DFT results

Ca₂Ga₂O₅ (Ima2), substitutional Cd on the Ga site (4-fold site), 25% Cd; HSE06 (remark: doubtful: the run may have ended in a false, metastable or unconverged electronic or spin state); calculated width of the largest electronic gap close to EF: 3.133 eV; calculated E_LUMO − E_HOMO: 0.000 eV
Mg₅Y (R32), neutral Y vacancy, 24-atom cell, Mg-rich; PET-OMAD-S (machine-learned potential); defect formation energy: 0.80 eV
Ge₂SbSe₃ (P1̄), neutral Ge vacancy (3-fold site), 36-atom cell, from the pure elements; PET-OMat-S (machine-learned potential) (remark: doubtful: it includes the strain energy of another functional's geometry); defect formation energy: 0.90 eV
BeHg₃Te₃S (R3m); r2SCAN; atomic volume: 29.4 Å3/atom
TaSn2S6 (C2/m), sheet, 1 layer; PET-OMAD-S (machine-learned potential) (remark: doubtful: it includes the strain energy of another functional's geometry); formation energy per atom: -0.60 eV atom⁻¹
Mg3Sn5O8 (Pm), neutral Sn-on-Mg antisite (site 2 of 3), 32-atom cell, from the pure elements; r²SCAN+D3(BJ); defect formation energy: 4.52 eV
RuCuZn2 (C2/m); HSE06; N(E) within ~0.4 eV of EF: 0.366 states/eV per atom
ScAlGe(010) surface (Cmcm), 4.9 Å film; HSE06 (remark: doubtful: it includes the strain energy of another functional's geometry); γ_surf: 1.26 J/m2
Ag2SnSSe2 (Cmc21); HSE06; calculated Eg (direct): 0.933 eV
A15 Nb₃Ge, substitutional Sb on the Nb site, 1 in 24; SevenNet-0 (machine-learned potential); ΔE_sub: 0.85 eV
In₃Ga₃P₂Sb₄ (Cm), neutral P vacancy (site 1 of 2), 36-atom cell, from the pure elements; vdW-DF2 (remark: doubtful: it includes the strain energy of another functional's geometry); defect formation energy: -0.09 eV
Ag₂Al₂SSe₃ (C2), substitutional P on the S site, 1 in 4; SCAN0 (remark: doubtful); calculated width of the largest electronic gap close to EF: 2.027 eV